Computed values

Compound	Symmetry	System	Method	Remark	Result
Al diffusion along the Σ7 (321)[-111] symmetric tilt grain boundary in fcc Rh	-	-	r²SCAN	this method missed its lab check	energy of Al in the substitutional position above its ground-state configuration there 0.00 eV; energy of the Al_Rh–V_Rh pair relative to the most stable Al state there 0.92 eV; relative energy of the Al interstitial or interstitialcy, referenced to the most stable Al state there 0.88 eV
TiN(100) at zero adsorbate coverage	-	etch step *NH2 + *NH → *N + NH3(g) (NH3 forming from NH2 and a neighbouring NH; once the site has reacted with 3 HF), surface unit cell of 1.16 nm²	r²SCAN+rVV10	not checked against measurements; the initial surface may have a lower form; the reference surface relaxed to a lower form	E_rxn to the isolated products 1.00 eV; surface reaction energy before product desorption -0.62 eV
intermediate in the gas-phase oxidative addition of GeH4 to RhCl(CO)2 to give RhH(GeH3)Cl(CO)2	-	S = 0, new bonds formed and old bonds not yet broken	ωB97M-V//ωB97X-D3(BJ)	not checked against measurements	enthalpy change from the free reactants at 298 K -75.0 kJ mol⁻¹
adsorbed Si(CH3)3(N(C(CH3)(NCH3))(CH3)) on the Ni(111) surface	-	-	detailed balance with unit sticking on rev-vdW-DF2	this method missed its lab check on binding energies	log10(k_des/s⁻¹) at 200 °C 6.1; log10(k_des/s⁻¹) at 300 °C 8.8; log10(k_des/s⁻¹) at 400 °C 10.7
h-boron nitride	P63/mmc, no. 194	complex of silicon substituting for boron and a boron vacancy, at the measured lattice, charge -3, spin 1/2, about C1 symmetry, nucleus: N with 2 B at 1.44 to 1.57 Å and 1 Si at 1.69 Å, part of the defect, 1.69 Å from the atom with the most spin	r²SCAN on HSE06 geometries	in a test radical the isotropic part was over 25% off the all-electron value	isotropic part of the nitrogen-14 hyperfine tensor 26.7 MHz; axial part b of the ¹⁴N hyperfine interaction (A∥ = a_iso + 2b) 4.38 MHz
α-quartz germania	P3121, no. 152	complex of yttrium substituting for germanium and an oxygen vacancy, charge state +1	r²SCAN	such values missed their lab check	initial-state ΔBE(O 1s) vs. defect-free crystal (single atom at r = 4.0 Å from defect center) 2.68 eV; initial-state ΔBE(O 1s) vs. defect-free crystal (single atom at r = 4.7 Å from defect center) 0.90 eV; initial-state ΔBE(Ge 2p) vs. defect-free crystal (single atom at r = 5.1 Å from defect center) 1.28 eV; initial-state ΔBE(Ge 2p) vs. defect-free crystal (single atom at r = 5.3 Å from defect center) 1.29 eV; initial-state ΔBE(O 1s) vs. defect-free crystal (single atom at r = 6.6 Å from defect center) 0.96 eV
α-gallium(III) nitride	-	complex of boron substituting for gallium and magnesium substituting for gallium, charge 0, C1 symmetry, local vibrational mode: the 8th highest of 9, in a phonon gap	r²SCAN	-	normalized kinetic energy distribution (KED) weight in the mode for a neighboring N atom 1.55 Å away from the defect's B 0.28; fractional contribution of the defect's boron atom to the kinetic energy of the mode 0.25; normalized kinetic energy distribution (KED) weight in the mode for a neighboring N atom 1.53 Å away from the defect's B 0.13; normalized kinetic energy distribution (KED) weight in the mode for a neighboring N atom 1.49 Å away from the defect's B 0.11; fraction of the mode's kinetic energy on a nearby Mg atom 0.03; tilt of the defect B atom's oscillation direction away from the c-axis 60 degrees
adsorbate-free Ir (111) facet	-	C atom (in C7H9Ru; bonded to 2 H and 2 C) of the adsorbed product of the step Ru(EtCp)2 → Ru(EtCp)* + EtCp*, adsorption density 0.98 nm⁻²	RPBE ΔSCF on r²SCAN+rVV10 geometries	its lab check passed, but had no case like this; the product may have lower forms	C 1s core-level binding energy (CLBE, Fermi-level reference, aligned to one measured peak) 284.82 eV
the aqueous cleavage of the Si-O bond of Si(OSiH3)2(NH2)-OSiH3 (a cluster model of silicon oxynitride) by H3PO4	-	3 further explicit waters, etchant at 1 mol/L, an alternative to the lowest path found, associative path	r²SCAN-D4/SMD//B3LYP-D4	this method missed its lab check; rough, as a constrained structure stands in for a saddle	ΔG‡ at 25 °C (maximum rise in G from the reactants or any prior minimum) 50.5 kJ mol⁻¹
monoclinic hafnia	-	complex of strontium substituting for hafnium and tungsten substituting for hafnium, most stable geometry for each charge state	r²SCAN	the supercell may bias an open shell's anisotropy; not checked against measurements	linear strain dependence of the formation energy under in-plane biaxial tension on (001), defect charge -2, Fermi level pinned at the valence band edge -256 meV/%; ∂E_form/∂ε for [100] uniaxial loading with free lateral relaxation, tensile strain positive, charge -2, Fermi energy at the VBM -156 meV/%
vanadium mononitride	P-6m2, no. 187	Ir in solid solution, chemical potentials bounded by the elemental phases or spontaneous vacancy formation, competing compounds not considered	optB86b-vdW on r²SCAN geometries	the same calculation in r2SCAN missed its lab check; may not be converged with the cell's size; this route is in doubt	equilibrium Ea for N-vacancy-assisted diffusion from the ground-state site, V-rich 5.57 eV; equilibrium activation energy Q for diffusion via N vacancies in the N-rich limit, measured from its lowest-energy site 13.77 eV
t-HfO2:Ba (P42/nmc) with 6.25% Ba on the cation sublattice and 3.12% charge-compensating V_O on the O sublattice	-	polar-phase (001) in-plane lattice, ε∥ = -2%, this phase in its lowest-energy epitaxial orientation, single quasirandom Hf30Ba2O62 supercell	LDA	the same calculation in r2SCAN+rVV10 missed its lab check; the tetragonal cell is distorted, and is tetragonal only on average	orientationally averaged static dielectric constant, clamped cell 25.6; zero-frequency relative permittivity along the film normal at constant strain, with the tetrad axis parallel to the normal 23.0; smallest principal component of the clamped static dielectric tensor 21.9; intermediate principal clamped static permittivity ε^S 26.4; maximum principal value of the clamped static dielectric tensor (constant strain) 28.6
gaseous Sb(vinyl)3	-	name: trivinylantimony	binary-encounter-Bethe (BEB) theory on Hartree-Fock orbitals with an ωB97M-V threshold	this method missed its lab check	maximum total electron-impact ionization cross section 19.1 Å²
surface dissociation step CH2CH* + * → C2H2* + H* on Al/Ru-terminated RuAl(110)	-	-	r²SCAN+rVV10//rev-vdW-DF2	the same calculation in rev-vdW-DF2 missed its lab check; the saddle is mainly another motion than the bond's breaking; the slab's lower magnetic state isn't used	ETS − EIS, with the adsorbed reactant as initial state 0.32 eV
AlN(10-10), with one F on each top Al and one H on each top N	-	etch step *NH + HCl(g) → Cl (on 1 Al) + *NH-H (HCl splitting its H-Cl bond), 0.93 nm² cell	r²SCAN+rVV10	the product has a lower form	length of the new nitrogen–hydrogen bond in the reaction product 1.03 Å
ZrO2	Pca21	interstitial Cl	DD-RSH-CAM	-	d_min(Cl–Zr), q = -3 2.42 Å; d_min(Cl–Zr), q = -4 2.43 Å
α-AlF3(01-12), six-coordinated site	-	reaction Al* + 3 F* + 3 CH3COOH(g) → Al vacancy + Al(CH3COO)3(g) + 3 HF(g) at a top Al atom (originally bonded to 6 F), surface unit cell of 1.92 nm²	ωB97M-V//r²SCAN+rVV10	r2SCAN+rVV10 missed its lab check on which materials etch	overall reaction energy per atom removed 5.10 eV
wurtzite AlN with Ca on 16.7% of the cation sites and Ge on 16.7% of the cation sites	-	stress-free, one quasi-random Al32Ca8Ge8N48 cell, uniform polarization reversal through the layered hexagonal structure	r²SCAN+rVV10	-	volume per cation at the transition state 21.75 Å^3; axial ratio c/a at the transition state 1.280; computed energy gap (at the transition state) 1.71 eV
rutile stannic oxide	P42/mnm, no. 136	complex of nitrogen substituting for oxygen and zinc substituting for tin, charge +2, spin 1/2, about C1 symmetry, nucleus: Sn with 6 O at 1.99 to 2.26 Å, 3.17 Å from the atom with the most spin	HSE06	the isotropic part lacks core polarization	smallest-magnitude ¹¹⁹Sn A-tensor principal component -154 MHz; ¹¹⁹Sn hyperfine A-tensor eigenvalue with the second-largest absolute value -155 MHz; largest-magnitude principal value of the ¹¹⁹Sn hyperfine tensor -204 MHz
gas-phase ligand exchange ScCp2Cl + Si2H6 → ScHCp2 + SiH3SiH2Cl	-	-	PW6B95-D3(BJ)//ωB97X-D3(BJ)	not checked against measurements	enthalpy of reaction at 298 K 133.8 kJ mol⁻¹
surface dissociation step CH2CC* + * → CHCC* + H* on Co/Si-terminated CoSi2(110)	-	-	RPBE//rev-vdW-DF2	not checked against measurements	ΔrE for separately adsorbed species 0.23 eV
Zr diffusion along the [1-210] symmetric tilt boundary with a (10-11) boundary plane in hcp Ru	-	-	RPBE	the same calculation in r2SCAN missed its lab check	energy of Zr in the substitutional position above its ground-state configuration there 0.00 eV; energy of the Zr_Ru–V_Ru pair relative to the most stable Zr state there 1.51 eV
reaction Ni(CH2CHCH2)(Cp)* → Ni(CH2CCH2)(Cp)* + H* on Ni-terminated δ-Ni2Si(100) (axes b < a < c) precovered with 3.8 Cl per nm²	-	1.05 nm² surface supercell	harmonic transition-state theory on optB88-vdW//rev-vdW-DF2	the same calculation in rev-vdW-DF2 missed its lab check on clean surfaces' barriers; the layer rearranges into a higher form than its reference, and a lower one may exist; may be too fast, as any rise to the separated fragments isn't counted	decadic logarithm of the forward rate coefficient in s⁻¹ at 200 °C -0.6; decadic logarithm of the forward rate coefficient in s⁻¹ at 300 °C 1.8; decadic logarithm of the forward rate coefficient in s⁻¹ at 400 °C 3.5; log10 of the reactive sticking probability at 300 °C, assuming no blocking by the layer 0.0
hydrogenated a-SiC containing 42 atom % H (Si$_{40}$C$_{44}$H$_{60}$ supercell)	-	reaction Si-Si + H2S → Si-SH + H-Si of one molecule with one Si-Si bond, attack on Si bonded to 3 C and 1 Si at one representative 2.47 Å bond, displacing Si bonded to 3 C and 1 Si at 101°, 110° and 119° to the breaking bond	PBE0-D3(BJ) on r²SCAN+rVV10 geometries	barely checked against measurements; the glass is a bond-switching model; probably about 0.2 eV too low, to judge by coupled cluster on molecules	transition-state energy relative to the gas-phase molecule and pristine glass 2.45 eV; reaction barrier measured from the molecule's most stable state beside the bond 0.68 eV
zincblende zinc sulphide	F-43m, no. 216	interstitial titanium	r²SCAN with HSE06 band edges	a lower state may be missing; less sure for a partly filled d or f shell; the host's gap may be too narrow	(+2/+1) defect level above the top of the valence band 1.78 eV; (+2/+1) defect level below the bottom of the conduction band 1.59 eV
gaseous ScI	-	name: scandium monoiodide	binary-encounter-Bethe (BEB) theory on G0W0 levels//ωB97X-D3(BJ)	not checked against measurements; a ground state's spin is unsure	total electron-impact ionization cross section at 8 eV 0.453 Å²; total electron-impact ionization cross section at 10 eV 1.45 Å²; total electron-impact ionization cross section at 12 eV 3.30 Å²; total electron-impact ionization cross section at 15 eV 5.62 Å²; total electron-impact ionization cross section at 20 eV 8.12 Å²; total electron-impact ionization cross section at 30 eV 10.5 Å²
wet-chemical oxidation of the Si-Si bond in the silicon model cluster SiH3-SiH3 by aqueous HO2⁻	-	stepwise oxidative pathway, 1 M etchant, 4 added explicit waters	B3LYP-D4/C-PCM	this method missed its lab check	Gibbs energy change at 25 °C on going from the structure at the foot of the ωB97M-V barrier to the one at its top 60.3 kJ mol⁻¹
aluminum oxide	R-3c, no. 167	brittle cleavage on a (01-12) plane containing an interstitial hydrogen layer, structure type: corundum, Γ_H = 4.1 nm⁻² (1 per primitive planar cell), cell charge q = 0, atomic layer spacing at the cut 1.35 Å, O/O termination	r²SCAN+rVV10 on r²SCAN geometries	not checked against measurements; may depend on the slab's thickness	relaxed ΔW_sep per H atom (bulk-to-surface E_seg, negative if embrittling) -2.08 eV; relative change in relaxed cleavage energy compared with the pristine crystal -31.2 %; relaxed work of separation W_sep (both surfaces combined) 3.03 J m-2
c-silicon	-	complex of a substitutional platinum dopant and a substitutional antimony dopant, total spin moment of 0 μB in the +1 charge state and 1 μB in the 0 charge state	HSE06	such energies were too low in their lab check	vertical transition energy for radiative electron capture, initial charge state +1 0.44 eV; E_abs for electron photoemission to the conduction band from q = 0 (vertical) 0.72 eV; vertical emission energy for radiative capture of a hole by the defect in charge state 0 0.42 eV; vertical absorption energy for exciting a valence band electron to the defect at charge +1 0.70 eV
SiO2(101) (α-cristobalite, 4.9 single silanols/nm²)	-	band of the O-H stretch of weakly hydrogen-bonded OH bonded to Si (the higher in wavenumber of 2 such; 3 modes per cell) at the reacting site before the step O-H* + RuCpEt(CO)2 → O-Ru(C5H5)(CO)2* + C2H6, 1.6 nm² supercell	r²SCAN+rVV10	-	d_avg of the bonds involved in the stretching mode 0.964 Å; longitudinal interatomic force constant (Cartesian IFC) of the bond 48.9 eV/Å²; H···O hydrogen bond distance 2.55 Å
bare (110)-oriented NiAl surface	-	ordered monolayer of the phosphonic acid C4H11O3P (R-PO(OH)2 → RPO3H* + ½ H2, R = butyl), 1-molecule cell, 4.33 molecules/nm²	r²SCAN+rVV10 on rev-vdW-DF2 geometries	not checked against measurements	reaction energy per molecule relative to the uncoated surface and gas-phase molecules (negative = favorable) -2.64 eV; work function of the unfunctionalized surface 4.90 eV
gaseous Se(NH2)(NEt2)	-	name: amido(diethylamido)selenium	binary-encounter-Bethe (BEB) theory on Hartree-Fock orbitals with an ωB97M-V threshold	not checked against measurements	electron energy E_max at peak ionization cross section 74 eV